First-principles data

Compound  Symmetry  System  Functional  Remark  Result
tetragonal Ta3W2Zr  P4/mmm  -  LDA  -  average volume per atom 17 Å³/atom
monoclinic ordered Ca2MgSb0.5As0.5Bi  Cm  -  GW (G₀W₀@r2SCAN)  -  computed minimum direct band gap 1.681 eV
CsRbLiAlH6  P3m1  -  PET-MAD-S 1.6 (machine-learned potential)  -  bulk modulus K 17 GPa
monoclinic Cu2S3Zr  C2/m  -  PBEsol  -  lowest zone-center optical phonon frequency (negative if imaginary) 24.34 cm-1
rhombohedral ordered Sn0.375Ge0.625  R3m  -  rSCAN  doubtful: it includes the strain energy of another functional's geometry  heat of formation 0.1 eV per atom
KTlI2  R3m  +3% uniaxial strain along [11-20]  DD-RSH-CAM  -  computed minimum direct band gap 4.525 eV
trigonal CaMgO8S2  P-3m1  -  PBEsol  -  heat of formation -2.2 eV per atom
orthorhombic ordered Sn1.5Si1.5Pb  Amm2  at 1 GPa  HSE06  -  density of states N(E) averaged over approximately EF ± 0.2 eV 0.058 states/eV per atom